Simulation summary

Crystal; System; Theory; Remark; Log10 of the uptake rate on H-terminated SiGe over that on SiO2 (400 °C); Log10 of the uptake rate on H-terminated SiGe over that on SiO2 (500 °C); Log10 of the uptake rate on H-terminated SiGe over that on SiO2 (600 °C)
Si0.5Ge0.5(100)-(2×1), with one H on each dimer atom versus amorphous SiO2 with 4.1 OH per nm²; initial uptake of methylsilane with no inhibitor, precursor at 10 Pa; transition-state theory on r²SCAN+rVV10 (no better than guessing on published processes); "this method missed its lab check on sticking probabilities; first steps on ideal surfaces, not a film's selectivity; one patch of a glass that a learned potential made; the slab has a lower form; this approach missed its lab check on selectivity"; -4.4; -3.8; -3.3